Calculated properties

With r²SCAN+U, we obtain for TlCu3O2 (space group F-43m, cubic) a formation energy of -0.49 eV/atom.
Calculations on B1 yttrium(III) phosphide with r2SCAN yield a formation energy of -1.87 eV/atom. In experiments on YP (Fm-3m), the formation enthalpy is -73.7 kcal/mol (NaCl type).
Calculations on RbCuTeS3 (space group P2_13, cubic) with r²SCAN+rVV10 yield a formation energy of -0.51 eV/atom.
With r2SCAN, we obtain for YPd (space group Cmcm) a formation energy of -0.92 eV/atom. Measurements on YPd (phase not stated) find a formation enthalpy of -190 kJ/mol (298 K, high temperature calorimetry).
Calculations on MoS2 (moly disulfide) (space group P-6m2, hexagonal) with r²SCAN+rVV10 yield a formation energy of -0.97 eV/atom. When MoS2 (P63/mmc) is measured, the formation enthalpy is -65.8 kcal/mol (298 K, crystalline, fluorine bomb calorimetry).
Calculations on potarite (PdHg) (space group P4/mmm) with r2SCAN yield a formation energy of -0.22 eV/atom. Experimentally, it has a formation enthalpy of -11.3 kcal/mol.
Calculations on AlS (aluminium monosulfide) (space group P-3m1, trigonal) with r2SCAN yield a formation energy of -1.01 eV/atom.
With r²SCAN+rVV10, we obtain for Cs2Ag2Cu2TaVTe8 (space group P21) a formation energy of -0.53 eV/atom.
Calculations on Re7Ir (space group P-3m1, trigonal) with r2SCAN yield a formation energy of -0.11 eV/atom.
Calculations on Hf2O (space group P4_2/mnm, tetragonal) with r2SCAN yield a formation energy of -1.79 eV/atom.
Calculations on ZnGa4P4S (space group R3m, rhombohedral) with r²SCAN+rVV10 yield a formation energy of -0.59 eV/atom.
With PBEsol, we obtain for coesite (SiO2) (space group C2/c) a formation energy of -2.83 eV/atom. Experimentally, SiO2 (C2/c) has a formation enthalpy of -907.6 kJ/mol (coesite, 298 K, assessed for consistency with phase equilibria).